orthorhombic TiSi2 (Cmcm, no. 63), migration of the fluorine interstitial / r²SCAN (remark: not checked against measurements) / migration barrier for diffusion in three dimensions (without zero-point energy) 0.75 eV / migration barrier for diffusion in three dimensions (with zero-point energy) 0.72 eV
cubic Al3Sc (Pm-3m, no. 221), migration of the helium interstitial / RPBE on rescaled r2SCAN geometries (remark: not checked against measurements) / migration barrier for diffusion in three dimensions (without zero-point energy) 0.98 eV / migration barrier for diffusion in three dimensions (with zero-point energy from r2SCAN) 0.97 eV